Calculated properties

Calculations on ZnGeN2 (I-42d) with DFT-HSE06 yield a calculated band gap of 3.02 eV. Experiment gives ZnGeN2 (Pna21) a band gap of 3.2 eV.
Calculations on Ag2O3 (Fdd2) with the study of doping limits (r²SCAN, against HSE06's band edges) yield a p-type doping limit above the valence-band top of 0.67 eV and a n-type doping limit below the conduction-band bottom of -1.26 eV.
With DFT-HSE06, we obtain for VNb32Ba3O56 (Pm) a calculated band gap of 0.74 eV.
Calculations on MoNiN2 (P6_3/mmc) with DFT-r2SCAN yield a calculated band gap of 0.00 eV.
With DFT-r2SCAN, we obtain for In2Sc3CsSe6 (P-1) an energy of formation of -1.55 eV/atom.
With DFT-PBEsol, we obtain for ReZr18Sc17 (P312) an energy of formation of 0.02 eV/atom.
With DFT-HSE06, we obtain for Al2MgTe4 (R-3m) a calculated least direct gap of 1.39 eV.
With DFT-HSE06, we obtain for InSe (P-3m1) a calculated least direct gap of 0.99 eV and a calculated band gap with spin-orbit coupling of 0.96 eV. In the lab, InSe (hexagonal) shows a band gap of 1.32 eV (30 K). In the lab, InSe (layered) shows a smallest direct gap of 1.42 eV (optical).
With r²SCAN+rVV10, we obtain for ThCa2F6 (P6_3/mmc) an energy of formation of -3.99 eV/atom.
With DFT-r2SCAN, we obtain for LaMgGe (Cmcm) a volume of 28.8 Å³/atom.
Calculations on Sr3Ga2As2S2 (R-3m) with DFT-r2SCAN yield a bulk modulus of 55 GPa.
Calculations on germanium dioxide (I4/m) with DFT-r2SCAN yield a density of 5.68 g/cm³, an energy above competing phases of 46 meV/atom and a cohesive energy of 4.96 eV/atom. Measurements on GeO2 (phase not stated) find a cohesive energy of 340.9 kcal/mol (atomization energy per formula unit). Measurements on GeO2 (tetragonal, P42/mnm) find a density of 6.239 g/cm³ (298 K).
Calculations on Hg3PdMo4Nb4 (C2/m) with DFT-r2SCAN yield a calculated band gap of 0.00 eV.
With DFT-r2SCAN, we obtain for the (001) facet of AuLiO2 (P4_2/mmc) an ionization energy of 3.54 eV.
With r²SCAN+rVV10, we obtain for the (010) facet of CdMg2S3 (Cmc2_1) a surface energy of 0.66 J/m2.
With DFT-r2SCAN, we obtain for PrLiSiO4 (I-4) a volume of 12.1 Å³/atom.